Computed values

Within r²SCAN+rVV10, the 193Ir Mössbauer parameters of C13H21Cl2Ir (No. 2) is found to have an isomeric shift of iridium referred to Ir metal of -1.62 mm/s.

TiAu4Al (No. 65) was studied in DFT-r2SCAN, where its Au–Au nearest-neighbor distance equals 2.76 Å, its minimum Au–Al interatomic distance equals 2.77 Å and its minimum Ti–Au interatomic distance equals 2.77 Å.

Ba2GaSbO (No. 11) was studied in r²SCAN+rVV10, where its splitting of the top two valence bands equals 0.82 eV.

Ba5Bi4 (No. 64) was studied in r²SCAN+rVV10, where its average Bader volume of Ba equals 31.8 Å3 and its average Bader volume of Bi equals 56.0 Å3.

Within DFT-r2SCAN, La2Ir3ZnSb4 (No. 115) is found to have a minimum Ir–Sb interatomic distance of 2.60 Å, a minimum Zn–Sb interatomic distance of 2.69 Å and a minimum La–Ir interatomic distance of 3.47 Å.

YIrGa6 (No. 123) was studied in DFT-r2SCAN, where its volume equals 18.2 Å^3/atom.

C7H7CuINO (No. 19) was studied in r²SCAN+rVV10, where its volume equals 11.6 Å^3/atom.

Within DFT-r2SCAN, Mn2PdPt (I4/mmm) is found to have an elastic stiffness C11 of 236 GPa, an elastic stiffness C12 of 99.2 GPa, an elastic stiffness C13 of 137 GPa, an elastic stiffness C33 of 248 GPa, an elastic stiffness C44 of 113 GPa and an elastic stiffness C66 of 99.1 GPa.

CoICl (No. 33) was studied in r²SCAN+U+rVV10, where its maximum spin moment within an atomic sphere equals 2.54 μB, its splitting between spin-up and spin-down bands averaged over the top 1 eV of filled states equals 0.036 eV, its mean spin splitting ⟨ΔEs⟩ of the empty bands (lowest 1 eV) equals 0.005 eV and its energy of the lowest competing magnetic order relative to the lowest altermagnetic order equals 5.5 meV per magnetic atom.

Within r²SCAN+rVV10, ordered Ca4Sb0.5As2.5 (No. 82) is found to have an electronic density of states N(EF) with SO coupling of 0.62 per eV per atom.

Within r²SCAN + spin-orbit coupling, YAgSnS3 (Pnma) is found to have a r2SCAN-calculated gap including spin-orbit effects of 1.83 eV.

Within r²SCAN+U, Li2MgCrF6 (No. 1) is found to have a me* (2° from [001]) of 8.2 m₀ and an electron effective mass at 20° from the a axis of 35 m₀.

Within DFT-r2SCAN, NdPt2Ge2 (No. 139) is found to have a Nd-5d N(EF) per eV per Nd atom of 0.67, a Pt-5d N(EF) per eV per Pt atom of 0.45, a Ge-4s N(EF) per eV per Ge atom of 0.060 and a Ge-4p N(EF) per eV per Ge atom of 0.32.

Within DFT-r2SCAN, Nb3V3Ir2 (No. 155) is found to have a heat of formation of -0.48 eV/atom.

Zr4C3P (No. 194) was studied in DFT-r2SCAN, where its minimum Zr–C interatomic distance equals 2.30 Å and its minimum Zr–P interatomic distance equals 2.67 Å.

Within DFT-r2SCAN, Au2CuAl (No. 119) is found to have an Au-5d N(EF) per eV per Au atom of 0.061, a Cu-3d N(EF) per eV per Cu atom of 0.092 and an Al-3p N(EF) per eV per Al atom of 0.34.

Ca2Ag3USe6 (C2/m) was studied in r²SCAN+rVV10, where its hole effective mass mh* at 15° from [001] equals 0.88 m₀, its hole effective mass at 15° from the a* axis equals 1.9 m₀ and its hole effective mass along b equals 2.1 m₀.

Within DFT-r2SCAN, Cu5PdS4 (No. 59) is found to have a ⟨q_Bader⟩(Cu) of 0.54 e, a ⟨q_Bader⟩(Pd) of 0.22 e and a ⟨q_Bader⟩(S) of -0.73 e.

Sr2MnTiO6 (Fm-3m) was studied in DFT-HSE06, where its computed minimum direct band gap equals 2.68 eV.

HgCd3F8 (Pm-3m) was studied in DFT-r2SCAN, where its density-of-states mass of conduction electrons equals 0.40 m₀, its effective density of states for electrons at T = 300 K equals 6.4e+18 per cm³, its splitting between the lowest and second-lowest conduction bands equals 3.84 eV, its hole effective mass equals 3.9 m₀, its hole DOS mass mdh equals 7.8 m₀ and its VB effective density of states at 300 K equals 5.5e+20 per cm³.

CaAg3Rh4O12 (No. 204) was studied in DFT-r2SCAN, where its absorption cross section per unit volume of a small sphere in water from 400 to 700 nm equals 14 μm²/μm³ and its absorption cross section per unit volume of a small sphere in water from 700 to 1350 nm equals 5.1 μm²/μm³.

ScRhPdGa (No. 119) was studied in DFT-r2SCAN, where its minimum Rh–Ga interatomic distance equals 2.73 Å, its minimum Sc–Pd interatomic distance equals 2.73 Å and its minimum Sc–Rh interatomic distance equals 2.73 Å.

Within r²SCAN+U, Ag3MnF6 (No. 14) is found to have a hole effective mass along b of 1.4 m₀, a hole effective mass at 4° from the a axis of 1.9 m₀ and an effective hole mass along a direction tilted 4° from the normal to the a–b plane of 4.8 m₀.

Sr2Pd5Cu2Sb (No. 127) was studied in DFT-r2SCAN, where its volume equals 18.3 Å^3/atom.